Simulation summary

crystal & symmetry & system & method & remark & result & experiment \\
\hline
Zr$_4$NiPdGe$_2$Si$_2$ & Cm, no. 8 & - & DFT-HSE06 & - & heat of formation -0.99 eV atom⁻¹ & - \\
MgCdSeTe & R3m & +2% biaxial strain in the (10-10) plane & DFT-PBEsol & - & wavenumber of the lowest-lying optical phonon at the Brillouin zone centre (negative if imaginary) 39.29 1/cm & - \\
CsTlZn$_2$P$_2$ & P-3m1, no. 164 & - & PET-OMat-S (machine-learned potential) & - & wavenumber of the lowest-lying optical phonon at the Brillouin zone centre (negative if imaginary) 25.06 1/cm & - \\
Sr$_2$HfPtO$_6$ & C2/m, no. 12 & at a pressure of 5 GPa & DFT-PBEsol & doubtful & m$_e$* 0.48 m₀ & - \\
Ag2CdSnSSe3 & Amm2 & - & WC & doubtful: it includes the strain energy of another functional's geometry & heat of formation -0.23 eV atom⁻¹ & - \\
Ti$_5$Co$_4$Ag & P4/mmm, no. 123 & - & DFT-PBEsol & doubtful & net magnetization 0.26 μB per atom & - \\
Cd$_3$ZnSeTe$_3$ & P3m1, no. 156 & - & MVS & - & harmonic mean of the directional hole effective masses 0.419 m₀ & - \\
Co$_5$Ni$_3$Pt$_2$ & Amm2, no. 38 & - & DFT-HSE06 & doubtful: it includes the strain energy of another functional's geometry & heat of formation -0.17 eV atom⁻¹ & - \\
CdI2-type SiS$_2$ & - & - & rVV10 & - & E − E(P6322) -173.3 meV atom⁻¹ & - \\
UNi$_5$Al$_2$ & I4/mmm, no. 139 & - & DFT-r2SCAN & doubtful & average volume per atom 13.0 Å3/atom & - \\
Fe$_5$CoNi & Cm, no. 8 & - & DFT-PBEsol & - & average volume per atom 11.1 Å3/atom & - \\
VSn & P6/mmm, no. 191 & biaxially strained by -1% in the (10-10) plane & DFT-r2SCAN & - & average volume per atom 19.5 Å3/atom & - \\
Mn$_2$AlB$_2$ MAB phase & - & biaxially strained by +1.2% in the (001) plane & DFT-HSE06 & doubtful: the run may have ended in a false, metastable or unconverged electronic or spin state & net magnetization 0.20 μB per atom & - \\
NaMnVF6 & P312 & - & MACE-MPA-0 (machine-learned potential) & - & B$_0$ 39 GPa & - \\
B3 BeS & - & biaxially strained by +0.75% in the (111) plane & DFT-PBEsol & - & calculated energy band gap 2.89 eV & unstrained BeS (F-43m): band gap = 5.5 eV \\
TaIr$_3$ & Pmmn, no. 59 & - & OFR2 & - & heat of formation -0.59 eV atom⁻¹ & - \\